Calculated properties

Formula & Symmetry & Case & Method & Volume [Å3/atom] \\
\hline
ordered Cs$_{0.5}$Rb$_{0.5}$ScSe$_{2}$ & C2/m, #12 & -1% uniaxial strain along [001] & SevenNet-0 (machine-learned potential) & 29.1 \\